DFT results

According to PET-OMAD-S (machine-learned potential), a tetragonal VW(001) slab (P4/nmm) (12.2-Å-thick slab) has a surface energy per unit area of 3.82 J/m2.

At the BLYP level, a hexagonal Sr6AlSb2(10-10) slab (P-62m) (22.4-Å-thick slab) (remark: doubtful: it includes the strain energy of another functional's geometry) shows a surface energy per unit area of 0.36 J/m2.

According to r2SCAN, the (101) surface of Ca5Zn4Ga (P4/mmm) (7.1 Å film) has a surface energy per unit area of 0.92 J/m2.

At the PBEsol level, a tetragonal MgCd4O5(110) slab (I4/mmm) (6.9-Å-thick slab) shows a surface energy per unit area of 0.65 J/m2.

According to WC, the (001) surface of MgHf2S4 (C2/m) (16.4 Å film) (remark: doubtful: it includes the strain energy of another functional's geometry) has a surface energy per unit area of 1.64 J/m2.

At the MACE-MPA-0 (machine-learned potential) level, a cubic Cs2TcBr6(110) slab (Fm-3m) (14.8-Å-thick slab) shows a surface energy per unit area of 0.07 J/m2.

At the r2SCAN level, an orthorhombic AgCu5(010) slab (Cmmm) (10.9-Å-thick slab) shows a surface energy per unit area of 1.79 J/m2.

According to r2SCAN+SOC, a perovskite CaHfS3(100) slab (3.5-Å-thick slab) (remark: doubtful: it includes the strain energy of another functional's geometry) has a surface energy per unit area of 1.05 J/m2.

At the LDA level, the (010) surface of In2S3 (P21/m) (13.6 Å film) (remark: doubtful: it includes the strain energy of another functional's geometry) shows a surface energy per unit area of 0.57 J/m2.

At the PBEsol level, a tetragonal HfZrCoSi2(100) slab (I-4m2) (3.8-Å-thick slab) shows a surface energy per unit area of 1.70 J/m2.

At the BLYP level, a rhombohedral AlSnS2(11-20) slab (R-3m) (6.9-Å-thick slab) (remark: doubtful: it includes the strain energy of another functional's geometry) shows a surface energy per unit area of -0.07 J/m2.

At the HSE06 level, an orthorhombic YNiGa(010) slab (Pnma) (8.5-Å-thick slab) (remark: doubtful: it includes the strain energy of another functional's geometry) shows a surface energy per unit area of 1.38 J/m2.

According to PET-OMat-S (machine-learned potential), a tetragonal WCu4Al3(110) slab (P4/mmm) (7.8-Å-thick slab) has a surface energy per unit area of 1.42 J/m2.

According to PBEsol, a tetragonal Mg4HfAg5(101) slab (P4/mmm) (12.5-Å-thick slab) has a surface energy per unit area of 1.32 J/m2.

According to HSE06, a tetragonal EuRhSi3(100) slab (I4mm) (6.2-Å-thick slab) (remark: doubtful: it includes the strain energy of another functional's geometry) has a surface energy per unit area of 1.11 J/m2.

According to LDA, the (11-20) surface of AlGeP (P3m1) (9.8 Å film) (remark: doubtful: it includes the strain energy of another functional's geometry) has a surface energy per unit area of 1.14 J/m2.

According to r2SCAN+rVV10+SOC, a tetragonal CaPd2GaGe(100) slab (P4/nmm) (6.2-Å-thick slab) (remark: doubtful: it includes the strain energy of another functional's geometry) has a surface energy per unit area of 1.27 J/m2.

According to SCAN+rVV10, a monoclinic Zr2RhAu6(010) slab (C2/m) (3.8-Å-thick slab) (remark: doubtful: it includes the strain energy of another functional's geometry) has a surface energy per unit area of 1.68 J/m2.

At the vdW-DF-C09 level, a tetragonal Sc5RuPd4(110) slab (P4/mmm) (4.6-Å-thick slab) (remark: doubtful: it includes the strain energy of another functional's geometry) shows a surface energy per unit area of 1.73 J/m2.

At the PET-OMAD-S (machine-learned potential) level, a cubic TiWMoAl(110) slab (F-43m) (4.4-Å-thick slab) shows a surface energy per unit area of 2.24 J/m2.

According to rMS-RPBEl, a tetragonal WRh4Pt4(100) slab (I4/mmm) (8.2-Å-thick slab) (remark: doubtful: it includes the strain energy of another functional's geometry) has a surface energy per unit area of 2.59 J/m2.

At the PET-OMAD-S (machine-learned potential) level, a tetragonal SrPd4Si2(001) slab (P42/mnm) (7.5-Å-thick slab) shows a surface energy per unit area of 1.46 J/m2.

At the r2SCAN level, the (11-20) surface of Pd2In3 (P-3m1) (4.5 Å film) shows a surface energy per unit area of 0.90 J/m2.

At the r2SCAN+SOC level, a tetragonal LaPtAs(110) slab (I41md) (5.9-Å-thick slab) (remark: doubtful: it includes the strain energy of another functional's geometry) shows a surface energy per unit area of 0.96 J/m2.

According to LDA, a rhombohedral CaIr2RhAl4(10-10) slab (R-3m) (4.9-Å-thick slab) (remark: doubtful: it includes the strain energy of another functional's geometry) has a surface energy per unit area of 2.03 J/m2.

According to PBEsol, an orthorhombic SrPdNiGa5(010) slab (Imm2) (14.2-Å-thick slab) has a surface energy per unit area of 1.17 J/m2.

At the PBEsol level, a tetragonal CrCuAl(001) slab (P4/nmm) (8.4-Å-thick slab) shows a surface energy per unit area of 1.99 J/m2.

According to SCAN+rVV10, a tetragonal Au4Al(101) slab (I4/m) (11.6-Å-thick slab) (remark: doubtful: it includes the strain energy of another functional's geometry) has a surface energy per unit area of 1.38 J/m2.

According to PBEsol, a trigonal LiSrZnF6(11-20) slab (P312) (10.3-Å-thick slab) has a surface energy per unit area of 0.42 J/m2.

At the r2SCAN level, the (100) surface of Tl4InBr5 (I4/m) (10.3 Å film) shows a surface energy per unit area of 0.12 J/m2.

According to PBEsol, a tetragonal Rh4PtAl5(110) slab (P4/mmm) (8.3-Å-thick slab) has a surface energy per unit area of 1.93 J/m2.

At the r2SCAN level, the (010) surface of Mg2Cd3Se2Te3 (Imm2) (6.7 Å film) shows a surface energy per unit area of 0.37 J/m2.